Calculated properties

Compound, Space group, System, Functional, Remark, Result
KHS, R3m, -, HISS, -, computed smallest direct gap 4.887 eV
MgCd2SSe2, P3m1, -, hybrid DFT (HSE06), doubtful: it includes the strain energy of another functional's geometry, formation energy -0.89 eV/atom
In3Ga2As3Sb2(100) surface, Imm2, 6.5 Å thick, DFT (r2SCAN), -, electron affinity 4.55 eV
Li2CaBr4, C2/m, "(110) surface, 8.1 Å film", DFT (r2SCAN), -, computed smallest direct gap 5.166 eV
Ca2Al2SiGeO8F2, C2, -, DFT (r2SCAN), -, electron effective mass 0.48 m_e
Y8InSn5, I-4, "neutral V_Sn defect (site 2 of 2), 28-atom cell, μi = μi(pure element)", DFT (r2SCAN), -, formation energy 2.87 eV
Hf4NiAl(101) surface, P4/mcc, 4.1 Å thick, DFT (LDA), -, density of states within about 0.2 eV of the Fermi level 1.102 states/eV per atom
La2OS2, -, "(010) slab, slab thickness of about 8 Å, indexed in the ordered cell, S atoms nearest the surface replaced with Te", DFT (PBEsol), -, ionization potential 4.35 eV
Pd3Cu, P63/mmc, "(0001) surface, 8.9 Å film", DFT (PBEsol), -, surface energy 1.59 J/m2
TiTe4, -, "(110) film, about 14 Å thick", hybrid DFT (HSE06), -, computed band gap 0.00 eV
MnCo5Al4, P4/mmm, "neutral V_Co defect (site 1 of 3), 40-atom cell, μi = μi(pure element)", MACE-MPA-0 (machine-learned potential), -, formation energy 1.28 eV
Ta2MnFe, Fm-3m, -, DFT (PBEsol), -, elastic Debye temperature 356.2 K
Y5Ru2Au, Fmmm, "Ag substituting for Au, 1 in 4", r2SCAN+SOC, -, density of states within about 0.4 eV of the Fermi level 0.751 states/eV per atom
ZrWO4, I41/amd, "neutral Ne interstitial, 24-atom cell", DFT (PBEsol), -, density of states within about 0.4 eV of the Fermi level 0.617 states/eV per atom
Sc2CoSi2(010) surface, C2/m, 7.8 Å thick, DFT (r2SCAN), -, surface energy 2.13 J/m2
MgFe3C, Pm-3m, "neutral V_Fe defect, 35-atom cell, μi = μi(pure element)", MACE-MPA-0 (machine-learned potential), -, formation energy 0.80 eV
TiPtCuAl, F-43m, "neutral H_i defect, calculated in a cell of 32 atoms", DFT (r2SCAN), -, density of states within about 0.4 eV of the Fermi level 0.317 states/eV per atom
Zr3Pt2PdZn3, P31m, -, DFT (r2SCAN), -, lattice constant a 7.178 Å; lattice constant c 3.496 Å
Cs2NaMnH6, P-3m1, "(11-20) surface, 12.4 Å film", DFT (PBEsol), -, computed band gap 0.00 eV
Co2NiAl, R3m, -, DFT (PBEsol), -, lattice constant a 2.562 Å; lattice constant c 47.08 Å
La4Zn3Ga(11-20) surface, R-3m, 13.1 Å thick, hybrid DFT (HSE06), -, density of states within about 0.2 eV of the Fermi level 0.701 states/eV per atom
MnRuCoSn, F-43m, "neutral Co_Ru defect, 32-atom cell, μi = μi(pure element)", PET-OMat-S (machine-learned potential), -, formation energy -0.17 eV
Ti6Pt7Al16, Fm-3m, -, optB88-vdW, -, density of states within about 0.4 eV of the Fermi level 0.342 states/eV per atom
Sr3Ga4(010) surface, Immm, 4.7 Å thick, PET-OMat-S (machine-learned potential), -, surface energy 0.53 J/m2
La5Si2Sb, Fmmm, "neutral Sb_Si defect (site 2 of 2), calculated in a cell of 32 atoms", DFT (r2SCAN), "doubtful: the cells may differ in a second way, such as a distortion that only some of them made, so their differences needn't come from the stated change", density of states within about 0.4 eV of the Fermi level 1.116 states/eV per atom
Hf2WCr3, R-3m, "neutral Cr-on-Hf antisite, 24-atom cell, from the pure elements", MACE-MPA-0 (machine-learned potential), -, formation energy 1.89 eV
Zr2N2Te, P-3m1, "neutral V_Te defect, 30-atom cell, μi = μi(pure element)", PET-MAD-S 1.6 (machine-learned potential), -, formation energy 1.90 eV
HfMoGe(100) surface, Pnma, 7.0 Å thick, vdW-DF2, -, work function 2.99 eV
Sr3Mg2, P4/mbm, "K_Sr defect (14-fold site), 1 in every 24 substituted", DFT (r2SCAN), -, lattice constant a 9.373 Å; lattice constant c 4.879 Å; mean distance from the doped site to its 14 nearest neighbours 4.230 Å; change in volume per atom 0.403 %
VCr3Ru4, Im-3m, -, SevenNet-l3i5 (machine-learned potential), -, bulk modulus 229 GPa
Mg3Au2Zn2, Cmmm, -, PET-MAD-S 1.6 (machine-learned potential), -, bulk modulus 76 GPa
YPdNiIn, -, "(110) slab, ~9 Å thick", HISS+SOC, -, density of states within about 0.2 eV of the Fermi level 0.438 states/eV per atom